anosovite-type Ta3N5, Sc_Ta defect, on the 4c site with 6 N neighbours at a mean 2.08 Å / DD-RSH-CAM / maximum stable charge state: 3 e
ZnS (space group F-43m), Li_Zn at the perfect screw dislocation, Burgers vector 1/2⟨110⟩, line along ⟨110⟩, core structure: shuffle set, in the middle of a six-membered ring, one defect per 15.2 Å of line / r2SCAN / nearest-neighbor distance of Li at the dislocation core, charge state -1: 2.44 Å / Löwdin charge on Li at the dislocation core in charge state -1: 0.62 e / core-centre distance of the minimum-energy site, charge -1: 1.6 Å / percentage excess in Voronoi volume, in the pristine core, at its preferred site in charge state -1: 0.8 %